compound, space group, system, theory, remark, result, observed
intermetallic Ni2Cu2AlIn, "P3m1, No. 156", periodic 1/1 multilayer, GGA-PBEsol, -, energy of formation 0.1 eV/atom, -
Mo2SSeTe2, "P3m1, No. 156", -, rev-vdW-DF2, -, volume 22 Å³/atom, -
layered hexagonal aluminium nitride, -, -, GGA-PBE, -, lattice constant a 3.312 Å; lattice constant c 4.187 Å; density 3.422 g/cm³; mean distance to the nearest neighbour 1.912 Å; mean distance from Al to its 5 nearest neighbours 1.985 Å, "AlN (wurtzite, P63mc): density 3.26 g/cm³ (300 K)"
indium gallium sulfide (InGaS2), -, 2D sheet, r2SCAN+D3(BJ), -, calculated band gap 2.4 eV, -
MoSTe, -, 2D sheet, DFT-LDA, doubtful, electron affinity 3.5 eV, -
vanadium(IV) telluride, -, 2D sheet, DFT-LDA, -, energy of formation -0.2 eV/atom, -
stannic sulfide, -, "2D sheet, two monolayers in the same orientation, sulfur above sulfur", DFT-LDA, -, electron affinity 5.5 eV, -
MoSeTe, -, "2D sheet, bilayer, 180° twist, Te on top of Se", HSE, -, calculated smallest direct gap 1.333 eV, -